crystal  system  method  remark  result
free-standing (010) slab of polar orthorhombic (Pca21) Hf0.5Zr0.5O2 with 6 cation layers  [001] polar axis, Hf and Zr on alternating atomic planes, H2O adsorbed on both surfaces at 4 per 27 Å² each  LDA on r²SCAN+rVV10 geometries  not checked against measurements; some molecules are loosely bound and turn easily; sensitive to the arrangement of H  absolute electrostatic potential energy difference between the vacuum regions on either side of the slab 0.01 eV
free-standing (010) slab of polar orthorhombic (Pca21) HfO2 with 6 cation layers  top and bottom surfaces each with 3 adsorbed H2O per 26 Å² cell, polar direction c  r²SCAN+rVV10  not checked against measurements; some molecules are loosely bound and turn easily; sensitive to the arrangement of H  absolute electrostatic potential energy difference between the vacuum regions on either side of the slab 0.04 eV; ionisation energy minus that of the adsorbate-free film (taken from the bulk valence band edge, mean of both sides) -1.41 eV
unsupported (110) nanosheet comprising 2 cationic layers of t-ZrO2 (P42/nmc)  orientation given for a 3.6 × 3.6 × 5.2 Å bulk cell, each surface carrying 2 adsorbed H2O per 26 Å²  r²SCAN on r²SCAN+rVV10 geometries  not checked against measurements; sensitive to the arrangement of H  absolute electrostatic potential energy difference between the vacuum regions on either side of the slab 0.01 eV
β-Ga2O3(100) slab in vacuum (6 cation layers, bulk space group C2/m)  indexing cell 12.2 × 3.0 × 5.8 Å, surface cell 2×1, NH3 coverage per face: 1 per 35 Å²  PBEsol on r²SCAN+rVV10 geometries  not checked against measurements; sensitive to the arrangement of H  absolute electrostatic potential energy difference between the vacuum regions on either side of the slab 0.00 eV
anatase TiO2 (112) (bulk I41/amd, free-standing slab, 6 cation layers)  NH groups replacing surface oxygen one for one, 1 per 29 Å² on each face  PBEsol on r²SCAN+rVV10 geometries  not checked against measurements; sensitive to the arrangement of H  absolute electrostatic potential energy difference between the vacuum regions on either side of the slab 0.01 eV
free-standing Al2O3(001) (θ parent phase, C2/m, thickness of 6 cation layers)  indexing cell 11.8 × 2.9 × 5.6 Å, surface cell 2×1, H2O coverage per face: 2 per 34 Å²  r²SCAN on r²SCAN+rVV10 geometries  not checked against measurements; sensitive to the arrangement of H  absolute electrostatic potential energy difference between the vacuum regions on either side of the slab 0.00 eV